* about 10 Å of melt-quenched Ta2N sandwiched between fcc Rh(111) contacts, mean of 3 small samples, listed from the bottom up, close-packed rows parallel, the two leads aligned: r²SCAN (remark: this method missed its lab check; a learned potential made the glass; the film has at least partly crystallized; it has moments that may be an artifact) W_sep,rigid at the weakest cut 3.45 J m⁻², work of separation after relaxation at the weakest rigid cleavage plane 3.07 J m⁻²
* V_O in a-In-W-Zn-O (In:W:Zn = 3:1:2), mean over 3 sites with 2 In + 1 Zn around the O site, Fermi level at the conduction band minimum, against ½O2: HSE06 (remark: a learned potential made the glass; not checked against measurements; single trapped electrons weren't searched, and may be lower in hybrids; some of its traps are shallow in r2SCAN, and may ionise in a larger cell; at some sites another trap is over 1 eV lower) E_form, charge state 0 2.94 eV
* wurtzite AlN [P63mc], O on N's site next to O on N's site, charge -1, spin 1/2, about C1 symmetry, nucleus: O with 3 Al at 1.80 to 1.91 Å, part of the defect, 1.91 Å from the atom with the most spin: HSE06 (remark: this charge is never the stable one) smallest-magnitude principal value of the ¹⁷O hyperfine tensor -2.94 MHz, intermediate-magnitude principal value of the ¹⁷O hyperfine tensor -5.31 MHz, principal component of A(¹⁷O) with the largest absolute value -19.9 MHz, core correction A_1c to the ¹⁷O Fermi-contact hyperfine coupling 2.68 MHz
* CHCCH(CH)O* → CHCHO* + CHC* on Ir(100): r2SCAN+rVV10//rev-vdW-DF2 (remark: the same calculation in rev-vdW-DF2 missed its lab check) activation energy from the adsorbed reactant 0.76 eV
* hydroxylated α-cristobalite SiO2(101) (single silanols, 4.9 OH/nm²), band of the antisymmetric C-H stretch of CH3 bonded to N (the higher in wavenumber of 2 such; 5 modes per cell) at the reacting site after the step O-H* + Mo(NMe2)4 → O-Mo(NMe2)3* + HNMe2, 1.6 nm² cell: rev-vdW-DF2 (remark: not checked against measurements; the product may have lower forms) I_IR per cell (E ⊥ surface) 4.0 km/mol
* CCCC(C)O adsorbate on Al/Cu-terminated η2-CuAl(001) slab (axes b < c < a): RPBE//rev-vdW-DF2 (remark: the same calculation in rev-vdW-DF2 missed its lab check; the surface itself rearranges) formation energy relative to CH4(g), H2O(g) and H2(g) 10.53 eV
* vapor-phase ligand metathesis of NbH3Cl2 with BH3 giving NbH4Cl and BH2Cl: collision-limit rate theory on r2SCAN-D4//ωB97X-D3(BJ) (remark: not checked against measurements; no saddle was found, and the real rate may be far lower; the pair may be trapped as a complex) common logarithm of an upper bound on the second-order rate coefficient in cm³ molecule⁻¹ s⁻¹ at 100 °C in the infinite-pressure limit -24.3, common logarithm of an upper bound on the second-order rate coefficient in cm³ molecule⁻¹ s⁻¹ at 200 °C in the infinite-pressure limit -20.9, common logarithm of an upper bound on the second-order rate coefficient in cm³ molecule⁻¹ s⁻¹ at 300 °C in the infinite-pressure limit -18.6, common logarithm of an upper bound on the second-order rate coefficient in cm³ molecule⁻¹ s⁻¹ at 400 °C in the infinite-pressure limit -17.0
* alpha-quartz GeO2 [P3121], Al on Ge's site next to Y on Ge's site, charge -1, spin 1/2, about C1 symmetry, nucleus: O with 1 Al at 1.72 Å and 1 Ge at 1.72 Å, 2.63 Å from the atom with the most spin: HSE06 isotropic ¹⁷O HFCC -0.34 MHz, anisotropic part b of the ¹⁷O hyperfine interaction (A∥ = a_iso + 2b) -6.81 MHz, oxygen-17 quadrupole coupling constant (QCC) -6.26 MHz, quadrupole asymmetry parameter 0.27, site spin magnetisation (Voronoi-cell integration) 0.035 electrons, N_p↑ − N_p↓ in the atom's PAW sphere 0.033 electrons
* initially bare W(110), then modified (added H: 10.6 per nm²), recoil ejection of W from the surface, kick along the outward normal to the W atom, which has 10 W-W and 3 W-H bonds to the surface and lies 1.06 Å below the highest atom, 0.85 nm² cell at 0 K: r2SCAN+rVV10 on r2SCAN geometries (remark: the same calculation in r2SCAN missed its lab check on differences between elements' cohesive energies; the free atom's calculated spin isn't the real one's) E_removal (neutral W to infinite separation, unrelaxed) 10.67 eV
* alpha-Al2O3 [R-3c], Cl_O–C_Al, charge 0, C1 symmetry, atom: the defect's C, with 2 O, 1 Cl and 1 Al as neighbours: r²SCAN on-site IFC along the stiffest principal axis (rest of the lattice fixed) 36.9 eV/Å², middle eigenvalue of the on-site force-constant matrix with all other atoms held fixed 28.2 eV/Å², on-site force constant along the softest direction (all other atoms fixed) 16.2 eV/Å²
* an adlayer of atomic F on Rh(100), 1.16 nm² cell: RPBE//rev-vdW-DF2 mean reaction energy per adsorbate for forming the adlayer from F2(g), at 0.9 nm⁻² -2.54 eV, mean reaction energy per adsorbate for forming the adlayer from F2(g), at 2.6 nm⁻² -2.52 eV, mean reaction energy per adsorbate for forming the adlayer from F2(g), at 5.2 nm⁻² -2.48 eV, mean reaction energy per adsorbate for forming the adlayer from F2(g), at 7.7 nm⁻² -2.41 eV, mean reaction energy per adsorbate for forming the adlayer from F2(g), at 10.3 nm⁻² -2.28 eV, mean reaction energy per adsorbate for forming the adlayer from F2(g), at 13.8 nm⁻² -2.11 eV
* gaseous PdCp2, name: bis(cyclopentadienyl)palladium: G0W0@ωB97X-D3(BJ)//ωB97X-D3(BJ) (remark: not checked against measurements; a ground state's spin is unsure) ionization energy of occupied level 13, counted from the highest, degenerate levels grouped 13.7 eV, ionization energy of occupied level 14, counted from the highest, degenerate levels grouped 13.8 eV, ionization energy of occupied level 15, counted from the highest, degenerate levels grouped 17.3 eV, ionization energy of occupied level 16, counted from the highest, degenerate levels grouped 17.8 eV, ionization energy of occupied level 17, counted from the highest, degenerate levels grouped 22.2 eV, ionization energy of occupied level 18, counted from the highest, degenerate levels grouped 26.7 eV
* adatom of nitrogen on the NiAl(100) surface terminated by aluminum atoms, 1.5 N atoms/nm², most stable site: r2SCAN+rVV10 on rescaled rev-vdW-DF2 geometries (remark: the same calculation in rev-vdW-DF2 missed its lab check on pure metals; the clean slab may be magnetic) binding energy of N to the surface with respect to gaseous NH3 minus 3/2 H2 (negative when exothermic) -0.61 eV
* the aqueous cleavage of the Si-O bond of Si(OSiH3)F2-OSiH3 (a cluster model of SiO2) by HF2⁻, 2 further explicit waters, etchant at 1 mol/L, associative path: PBE0-D3(BJ)/SMD//B3LYP-D4 (remark: this method missed its lab check) G(TS4) − G(separated reactants) for Si-O cleavage at 25 °C 17.2 kJ mol⁻¹, Gibbs free energy of the product complex relative to the separated reactants at 25 °C -1.9 kJ mol⁻¹
* adsorbate-free Al (111) facet, surface Al atom (bonded to 9 Al, and to O of the adsorbate; 0.3 Å above the adsorbate-free surface's top heavy atom) beside intact adsorbed iPrOH, coverage 0.91 per nm²: r2SCAN+rVV10 length of the shortest aluminum–aluminum bond 2.83 angstrom, d_max(Al–Al) 3.01 angstrom, distance from surface Al to the bonded O atom of the adsorbate 2.00 angstrom
* amorphous phase of In-Ga-Zn-O with 2:3:1 cation stoichiometry, O atom (bonded to 1 In, 1 Ga and 1 Zn; 3.23 Å from the defect) at interstitial H (charge -1; as a hydroxyl; nearest metals Ga at 2.5 Å, In at 2.7 Å, In at 2.8 Å, In at 3.0 Å and Ga at 3.0 Å): HSE06 on r2SCAN geometries (remark: such values missed their lab check; a learned potential made the glass; it may ionize in a larger cell; metals trap two of the electrons, and in HSE06 such forms are almost never as stable as charge +1) ¹⁷O quadrupole coupling constant (C_Q) 4.41 MHz
* an O vacancy with added Cl near the interface of orthorhombic HfO2(100) on amorphous SiO2, 0.3 Å into the orthorhombic HfO2 from interface 1: HISS (remark: one site in one model; the passivant doesn't stay bonded at the defect; includes a wider rearrangement of the stack; its depth differs with its charge; the same calculation in HSE06 missed its lab check) ε(+3/+1) above the valence band of orthorhombic-phase HfO2 2.06 eV
* bixbyite In2O3 [Ia-3], Re_In, on the In site with 6 O neighbours at a mean 2.19 Å, net spin 1 μB at charge +3 and 2 μB at charge +2: DD-r2SCAN triple donor level (3+/2+) above E_v 1.87 eV, triple donor level (3+/2+) below E_c 1.65 eV
* H diffusion into the Ru(10-11) surface, the most weakly bound atom of an adsorbed layer of 10.6 H atoms/nm² (7 per cell), with the others left on the surface, from its most stable site up to 2.15 Å deep to that 2.15 to 4.3 Å deep, no tunneling: rev-vdW-DF2 + harmonic transition-state theory (remark: not checked against measurements) base-10 logarithm of the rate constant in s⁻¹ at 200 °C 5.1, base-10 logarithm of the rate constant in s⁻¹ at 300 °C 6.5, base-10 logarithm of the rate constant in s⁻¹ at 400 °C 7.5
* amorphous In-Ga-Zn oxide (In:Ga:Zn = 2:1:3), In atom (bonded to 5 O; 3.75 Å from the defect) at an O vacancy (charge 0; the missing O was bonded to 1 In and 3 Zn; nearest metals In at 1.4 Å, Zn at 1.9 Å, Zn at 2.0 Å, Zn at 2.2 Å and Zn at 3.2 Å): HSE06 on r2SCAN geometries (remark: such values missed their lab check, which had only other elements; a learned potential made the glass; the sign means little, as η is near 1) ¹¹⁵In quadrupolar coupling constant C_Q -156 MHz
* Cu [Fm-3m], foreign Bi atom on the (111) crystal face, unreconstructed, with the A step (close-packed, with a square microfacet), on the vicinal (557) surface with terraces 12.4 Å wide, one Bi per 7.6 Å of step, with Bi in place of a top-layer Cu atom in the terrace's middle: GGA-PBEsol (remark: converged only to about 0.04 eV) work function minus that of the bare surface -0.22 eV
* amorphous InGaZnO4 capped with amorphous HfO2, Hf atom (bonded to 6 O at 2.02 to 2.35 Å; bonded to the added O; 0.5 Å into the amorphous HfO2 from the interface) at interstitial O (charge 0; 0.5 Å into the amorphous HfO2 from the interface) in a stack: r2SCAN ΔSCF on HSE06 geometries (remark: atoms' shifts narrowly missed their lab check; one small model of the interface; the frozen core made Hf's shifts 21% too large in test molecules) core-level shift (CLS) of Hf 4f from its mean binding energy inside the pristine (defect-free) amorphous HfO2 0.42 eV
* beta-Ga2O3 [C2/m], C on O's site next to Fe on Ga's site, charge +1, spin 2, on the Ga site with 6 O at a mean 2.00 Å and the O site with 3 Ga at a mean 1.87 Å, about Cs symmetry: r2SCAN on HSE06 geometries (remark: may be spin-contaminated) N↑ − N↓ summed over all C atoms -0.32 electrons, N↑ − N↓ summed over all Fe atoms 3.81 electrons, N↑ − N↓ summed over all Ga atoms 0.03 electrons, N↑ − N↓ summed over all O atoms 0.47 electrons
* Si0.5Ge0.5(100)-(2×1), with one Cl on each dimer atom, etch step Cl(g) → Cl (on its neighbour Si), with none of the surface's bonds parted (the first reaction of Cl• near the Ge-Si back bond of (*Si)2(*SiCl)GeCl), near the site: one Si atom starts bonded to Si at 2.35, Ge at 2.38, Ge at 2.40, Ge at 2.40 Å, 1.22 nm² cell: r2SCAN+rVV10 (remark: its electronic state is in doubt; one random arrangement of the alloy) equilibrium length of the newly formed Si-Cl bond in the optimized product structure 2.14 angstrom
* the gas-phase ligand exchange Ru(Me-amd)2(CO)2 + BCl3 → Ru(Me-amd)Cl(CO)2 + BCl2N(C(CH3)(NCH3))(CH3), Me-amd: N,N'-dimethylacetamidinate: PBE0-D3(BJ)//ωB97X-D3(BJ) (remark: not checked against measurements) H(TS) − ΣH(isolated starting reactants) at 298 K for step 2 of 2 on the singlet path -25.3 kJ mol⁻¹
* Ge4SeS3 [P-1], Bi on Se's site, an ordered alloy: HSE06 (remark: spin-orbit coupling matters here, and is left out; a charge may not be stable; not checked against measurements) donor level (+/0) above E_v 0.34 eV, donor level (+/0) below E_c 1.30 eV, acceptor level (0/−) above E_v 0.55 eV, acceptor level (0/−) below E_c 1.09 eV
* clean InAs(001)(2×4)-β2, reaction H2O(g) → OH* + H* (dissociative adsorption) at the two atoms of one dimer (bare As and bare As), the dimer is a top one, 2.96 nm² cell: transition-state theory on r2SCAN+rVV10 (remark: this method missed its lab check on barriers; a higher saddle may lie on the way) log10 of the reaction rate per free site in s⁻¹ from the gas at 1 Torr and 400 °C -10.7, log10 of the reaction rate per free site in s⁻¹ from the gas at 1 Torr and 550 °C -8.1, log10 of the reaction rate per free site in s⁻¹ from the gas at 1 Torr and 700 °C -6.3
* SiH3OCH3 adsorbed on Si-terminated ZrSi2(021) (axes c < a < b): rev-vdW-DF2 d(O–Si) in the adsorbate 1.87 angstrom, largest Si-H bond length inside the adsorbate 1.65 angstrom
* amorphous Al2O3 between W(110) electrodes, W atom (bonded to 1 O at 2.10 Å and 8 W at 2.62 to 3.15 Å; in the electrode's outer plane) in a stack: r²SCAN (remark: one small model of the interface; the stack has a lower, rebuilt form) W Bader charge (ground state) 0.20 e
* β-Si3N4(0001) at a coverage of 6.0 F nm⁻² plus 6.0 NH nm⁻², ligand transfer F* + Hacac → acac* + HF, which hands acac to a top Si atom (originally bonded to 3 N and 1 F), 1.50 nm² cell: rev-vdW-DF2//r2SCAN+rVV10 (remark: r2SCAN+rVV10 missed its lab check on barriers) E_a from the adsorbed state 1.95 eV, TS energy relative to separated reactants 1.49 eV, activation energy of the reverse reaction, measured from the adsorbed products 1.10 eV, effective barrier including desorption, defined as the largest rise from any state to a later state 1.95 eV
* 4H-SiC [P63mc], Mg on Si's site next to Si on C's site, on the quasi-cubic site of C and the quasi-cubic site of Si, net spin 1 μB at charge +3 and 2 μB at charge +2: r²SCAN (remark: it has rearranged away from the named sites; one charge is never the lowest (negative U)) generalised configuration coordinate offset ΔQ between the +3 and +2 charge states 4.30 amu^½ Å, maximum ionic displacement between the +3 and +2 charge states 0.75 angstrom
* reaction MoH2Cp2* → MoH2(cyclo[CCHCHCHCH])(Cp)* + H* on Mo(321) precovered with 1.8 (Cp) per nm², 1.67 nm² cell: harmonic transition-state theory on optB88-vdW//rev-vdW-DF2 (remark: the same calculation in rev-vdW-DF2 missed its lab check on clean surfaces' barriers; an adsorbate's ring lies on the surface, and has nearly left its metal; an adsorbed state may be short-lived; it may split as it lands; may be too fast, as any rise to the separated fragments isn't counted) log10(k_1/s⁻¹), forward step, T = 200 °C 5.7, log10(k_1/s⁻¹), forward step, T = 300 °C 6.8, log10(k_1/s⁻¹), forward step, T = 400 °C 7.6